Computed values

Q: What does r2SCAN on HSE06 geometries give for the tellurium–vacancy pair (VSi–TeSi) in diamond cubic Si (charge +1, spin 1/2, about Cs symmetry, nucleus: Si with 4 Si at 2.34 to 2.38 Å, 5.94 Å from the atom with the most spin, mean of 2 alike)?
A: The spin density integrated over the atom's Voronoi cell is 0.023 electrons.

Task: estimate the r2SCAN on HSE06 geometries result for an oxygen divacancy (VO–VO) in ferroelectric orthorhombic HfO2 (charge +1, spin 1/2, on the O site with 3 Hf at a mean 2.10 Å and the O site with 4 Hf at a mean 2.18 Å, about C1 symmetry, nucleus: Hf with 6 O at 2.10 to 2.21 Å, with the most spin) (remark: the electron may be partly the host's own).
Answer: spin density integrated over the atom's Voronoi cell 0.216 electrons

Task: estimate the DD-PBE0 on HSE06 geometries result for a defect pair of a hydrogen interstitial and a carbon-site vacancy (H_i–V_C) in 4H-SiC (4H polytype, charge 0, spin 1/2, on the quasi-cubic site of C, about Cs symmetry, nucleus: Si with 1 H at 1.56 Å and 3 C at 1.86 to 1.88 Å, 3.26 Å from the atom with the most spin).
Answer: spin density integrated over the atom's Voronoi cell 0.116 electrons

Task: estimate the PBEsol on HSE06 geometries result for a defect pair of a fluorine interstitial and a substitutional phosphorus impurity at the silicon site (F_i–P_Si) in α-quartz SiO2 (P3_221, #154) (charge +1, spin 1/2, about C1 symmetry, nucleus: F with 1 Si at 1.64 Å, part of the defect, 3.49 Å from the atom with the most spin) (remark: HSE06, which gave the structure, may spread the hole too far).
Answer: spin density integrated over the atom's Voronoi cell 0.022 electrons

Q: What does r2SCAN on HSE06 geometries give for a substitutional yttrium impurity at the silicon site (YSi) in beta-Si3N4 (charge 0, spin 1/2, about Cs symmetry, nucleus: Si with 4 N at 1.65 to 1.78 Å, 3.72 Å from the atom with the most spin, mean of 2 alike)?
A: The spin density integrated over the atom's Voronoi cell is 0.000 electrons.

Task: estimate the PBEsol on HSE06 geometries result for a defect pair of an oxygen-site vacancy and a substitutional carbon impurity at the oxygen site (VO–CO) in monoclinic ZrO2 (P2_1/c, #14) (charge -1, spin 1/2, on the O site with 4 Zr at a mean 2.21 Å and the O site with 3 Zr at a mean 2.09 Å, about C1 symmetry, nucleus: Zr with 5 O at 2.07 to 2.32 Å and 1 C at 2.10 Å, 3.47 Å from the atom with the most spin).
Answer: spin density integrated over the atom's Voronoi cell 0.161 electrons